Within LDA on r²SCAN+rVV10 geometries, a free-standing ZrO2 slab (parent phase: polar orthorhombic Pca21, orientation: (100), cation layers: 6) (polar axis c, 1×2 cell, bare, doped with 1 Ca for Zr and 1 O vacancy per 51 Å² cell, dopants in the second cation layer) (remark: the same calculation in r2SCAN+rVV10 missed its lab check; the doped film is only metastable with the dopants in the middle; includes a rearrangement of a face with the dopants in the middle) is found to have an E_seg of Ca from mid-film, negative = favorable of -0.478 eV per Ca. an m-Hf0.5Zr0.5O2 (-111) slab in vacuum (P21/c, 6 cation layers) (Hf and Zr in alternate planes, bare, doped with 1 Ca for Hf and 1 O vacancy per 44 Å² cell, dopants in the outermost cation layer) was studied in PBEsol on r²SCAN+rVV10 geometries (remark: the same calculation in r2SCAN+rVV10 missed its lab check), where its E_seg of Ca from mid-film, negative = favorable equals -2.022 eV per Ca.